Calculated properties

Q: What does a mean-field microkinetic model on RPBE//rev-vdW-DF2 (worse than guessing on published processes) give for thermal ALD of RuAl on Al-terminated RuAl(100) from Ru(acac)3, then Al(N(CH3)2)3, then H2 (doses: 10 Pa for 2 s then 100 Pa for 10 s then 100 Pa for 10 s, with 5 s purges, acac: acetylacetonate) (remark: this model missed its lab check; the model has no sink for the precursor's carbon, so any that stays limits growth; saturation is unsure, as dense layers rebuild the surface; no growth of RuAl, with solid Al2O3 favoured; that may be false, as this functional puts deposition too far uphill; the co-reactant alone keeps depositing its own metal; not yet steady)?
A: The net Al growth per cycle (200 °C) is 0.085 atoms/nm² and the net Ru growth per cycle (200 °C) is 0.00 atoms/nm².